Crystal; Space group; System; Functional; Remark; Mean atomic volume [Å^3/atom]
AlBN2; No. 156; -; PET-OMat-S+D3(BJ) (machine-learned potential); -; 8
AlBNP; No. 187; under biaxial strain of -2.4% in the (0001) plane; PBE+D3(BJ); -; 13
Y3AlO6; No. 8; -; GGA-PBE; -; 15
Fe7Co; No. 229; -; LAK; doubtful; 12